Calculated properties

We ran transition-state theory on rev-vdW-DF2//r²SCAN+rVV10 on the reaction Cl* + HfCp(NMe2)3 → NMe2* + Hf(C5H5)Cl(NMe2)2 (HfCp(NMe2)3 = (cyclopentadienyl)tris(dimethylamido)hafnium) on α-cristobalite SiO2(101) surface with 4.9 Cl atoms per nm² (surface cell area 1.63 nm², p = 10 Pa) (remark: this method missed its lab check on sticking probabilities; a lower path may exist) and found that its Arrhenius activation energy for reaction from the adsorbed state (250 °C) is 0.96 eV, its log10 of the first-order rate constant for reaction of the adsorbed species, in s⁻¹, at 250 °C is 1.2, its lg(k_rev/s⁻¹), T = 250 °C is -5.7 and its log10 of the reaction probability at 250 °C is -12.8.

We ran transition-state theory on rev-vdW-DF2//r²SCAN+rVV10 on the reaction O-H* + Hf(MeCp)2Me(OMe) → O-Hf(MeCp)2(OMe)* + CH4 (Hf(MeCp)2Me(OMe) = methoxo(methyl)bis(methylcyclopentadienyl)hafnium) at a full inhibitor layer of ethanol (bound by EtOH + OH* → C2H5O* + H2O; 5.9 per nm²), less one molecule per cell, on amorphous HfO2 with 6.7 OH per nm² (1.19 nm² cell, gas at 10 Pa) (remark: not checked against measurements; a spectator ligand has slipped on or left its metal; one patch of a glass that a learned potential made; with estimated vibrations) and found that its Arrhenius activation energy for reaction from the adsorbed state (250 °C) is 2.49 eV, its log10 of the first-order rate constant for reaction of the adsorbed species, in s⁻¹, at 250 °C is -13.9, its lg(k_rev/s⁻¹), T = 250 °C is -3.9 and its log10 of the reaction probability at 250 °C is -26.0.

We ran transition-state theory on rev-vdW-DF2//r²SCAN+rVV10 on the reaction Ru(C5H5)* + H2 → RuH(C5H5)* + H* (with that H on an atom that held the fragment) on β-Si3N4(0001) with 6.0 OH and 6.0 NH per nm², carrying the product of O-H* + RuCp2 → O-Ru(C5H5)* + CpH (surface cell area 1.50 nm², p = 10 Pa) (remark: not checked against measurements; a higher saddle may lie on the way; an unconfirmed saddle; from a constrained structure, not a true saddle; the slab has a lower form) and found that its Arrhenius activation energy for reaction from the adsorbed state (250 °C) is 0.99 eV, its log10 of the first-order rate constant for reaction of the adsorbed species, in s⁻¹, at 250 °C is 3.1, its lg(k_rev/s⁻¹), T = 250 °C is 8.9 and its log10 of the site-normalised forward rate (s⁻¹) at 250 °C, reverse step neglected is -3.1.

When the reaction Mo(CO)6 → Mo(CO)5* + CO* at a full inhibitor layer of bis(dimethylamino)dimethylsilane (bound by SiMe2(NMe2)2 → SiC4H12N* + C2H6N*; 1.1 per nm²), less one molecule per cell, on bare TiN(100) slab (surface cell area 1.78 nm², p = 10 Pa) is calculated with transition-state theory on rev-vdW-DF2//r²SCAN+rVV10 (remark: not checked against measurements; from a constrained structure, not a true saddle; its electronic state is in doubt; with estimated vibrations), the Arrhenius activation energy for reaction from the adsorbed state (250 °C) is 0.24 eV, the log10 of the first-order rate constant for reaction of the adsorbed species, in s⁻¹, at 250 °C is 10.8, the lg(k_rev/s⁻¹), T = 250 °C is 6.4 and the log10 of the site-normalised forward rate (s⁻¹) at 250 °C, reverse step neglected is 4.2.

When the reaction HfCp2Cl2 → C10H9Cl2Hf* + H* (by C-H scission; HfCp2Cl2 = dichlorobis(cyclopentadienyl)hafnium) at a full inhibitor layer of aniline (bound by aniline → C6H6N* + ½ H2; 2.7 per nm²) on W (110), bare (surface cell area 1.48 nm², p = 10 Pa) is calculated with transition-state theory on r²SCAN+rVV10 (remark: not checked against measurements; with estimated vibrations), the Arrhenius activation energy for reaction from the adsorbed state (250 °C) is 1.46 eV, the log10 of the forward prefactor in s⁻¹ at 250 °C, with the adsorbed state as the initial state is 12.0, the log10 of the first-order rate constant for reaction of the adsorbed species, in s⁻¹, at 250 °C is -2.0, the lg(k_rev/s⁻¹), T = 250 °C is 2.5 and the log10 of the reaction probability at 250 °C is -11.9.

We ran transition-state theory on rev-vdW-DF2//r²SCAN+rVV10 on the reaction MoO2Cl2 → MoO2Cl* + Cl* at a full inhibitor layer of (dimethylamino)trimethylsilane (bound by SiMe3(NMe2) → SiC5H14N* + ½ H2; 1.9 per nm²) on Cu (110), bare (surface cell area 1.08 nm², p = 10 Pa) (remark: not checked against measurements; from a constrained structure, not a true saddle; the top may be a constrained point on the way into the layer; with estimated vibrations) and found that its Arrhenius activation energy for reaction from the adsorbed state (400 °C) is 1.54 eV, its log10 of the first-order rate constant for reaction of the adsorbed species, in s⁻¹, at 400 °C is 2.0, its lg(k_rev/s⁻¹), T = 400 °C is 1.2 and its log10 of the site-normalised forward rate (s⁻¹) at 400 °C, reverse step neglected is -2.0.

We ran transition-state theory on rev-vdW-DF2//r²SCAN+rVV10 on the reaction Ru(tmm)(CO)3 → Ru(tmm)(CO)2* + CO* (Ru(tmm)(CO)3 = tricarbonyl(trimethylenemethane)ruthenium) at a full inhibitor layer of aniline (bound by aniline → C6H6N* + ½ H2; 4.0 per nm²), less one molecule per cell, on 0.25 ML O(hcp)/Ru(0001) in the (2×2) phase (surface cell area 1.76 nm², p = 10 Pa) (remark: not checked against measurements; a higher saddle may lie on the way; from a constrained structure, not a true saddle; the top may be a constrained point on the way into the layer; with estimated vibrations) and found that its Arrhenius activation energy for reaction from the adsorbed state (250 °C) is 0.58 eV, its log10 of the first-order rate constant for reaction of the adsorbed species, in s⁻¹, at 250 °C is 4.4, its lg(k_rev/s⁻¹), T = 250 °C is 7.3 and its log10 of the site-normalised forward rate (s⁻¹) at 250 °C, reverse step neglected is -2.2.

When the reaction O-H* + Ru(EtCp)(dmpd) → O-Ru(EtCp)* + Hdmpd (Ru(EtCp)(dmpd) = (2,4-dimethylpentadienyl)(ethylcyclopentadienyl)ruthenium) on a-MoO3 surface (4.1 OH nm⁻²) representing the native oxide of molybdenum (surface cell area 1.46 nm², p = 10 Pa) is calculated with transition-state theory on HSE06-D3(BJ)//r²SCAN+rVV10 (remark: r2SCAN+rVV10 missed its lab check on sticking probabilities; an electron probably moves on adsorption; an upper limit; from a constrained structure, not a true saddle; its electronic state is in doubt; one patch of a glass that a learned potential made; the adsorbed molecule is an ion; with estimated vibrations), the Arrhenius activation energy for reaction from the adsorbed state (250 °C) is 1.89 eV and the log10 of the first-order rate constant for reaction of the adsorbed species, in s⁻¹, at 250 °C is -6.3.

When the reaction C8H17S* + H2 → OctSH + H* at a full inhibitor layer of 1-octanethiol (bound by OctSH + OH* → C8H17S* + H2O; 4.5 per nm²) on amorphous Al2O3 with 7.2 OH/nm² (surface cell area 1.11 nm², p = 10 Pa) is calculated with transition-state theory on HSE06-D3(BJ)//r²SCAN+rVV10 (remark: r2SCAN+rVV10 missed its lab check on layers' densities and losses; one patch of a glass that a learned potential made; the slab has a lower form), the Arrhenius activation energy for reaction from the adsorbed state (250 °C) is 1.43 eV, the log10 of the first-order rate constant for reaction of the adsorbed species, in s⁻¹, at 250 °C is -2.2, the lg(k_rev/s⁻¹), T = 250 °C is 6.1, the Arrhenius-form activation energy for release of the gaseous product from the surface at 250 °C is 0.85 eV, the log10[k_des(product) (s⁻¹)] at 250 °C is 11.1 and the log10 of the reaction probability at 250 °C is -16.6.

When the reaction O-H* + MoO2Cl2 → O-MoO2Cl* + HCl at a full inhibitor layer of trimethoxy(propyl)silane (bound by Si(nPr)(OMe)3 + H* → SiC5H13O2* + CH4O; 2.0 per nm²) on a-WO3 with 4.1 OH/nm² (W native oxide model) (surface cell area 1.46 nm², p = 10 Pa) is calculated with transition-state theory on ωB97M-V//r²SCAN+rVV10 (remark: not checked against measurements; from a constrained structure, not a true saddle; one patch of a glass that a learned potential made; with estimated vibrations), the Arrhenius activation energy for reaction from the adsorbed state (400 °C) is 1.08 eV, the log10 of the first-order rate constant for reaction of the adsorbed species, in s⁻¹, at 400 °C is 5.2 and the log10 of the reaction probability at 400 °C is -7.5.